Calculated properties

Crystal; Space group; System; experiment; Method; Remark; Surface energy [J/m2]
CoCuYP2 (100); I-4m2; 3.9 Å thick film; -; DFT-PBEsol; doubtful: it includes the strain energy of another functional's geometry; 1.43
Sn (001); Cmce; 12.9 Å thick film; Sn (I41/amd): mean surface energy 0.685 J/m² (at the melting point); DFT-r2SCAN; doubtful: it includes the strain energy of another functional's geometry; 0.31
L12 Pt3V (111); -; 13.6 Å thick film; -; DFT-PBEsol; doubtful: it includes the strain energy of another functional's geometry; 2.06
ordered Zr0.5Ti0.5Si (100); Pmn2_1; 3.7 Å thick film; -; r2SCAN+SOC; doubtful: it includes the strain energy of another functional's geometry; 1.97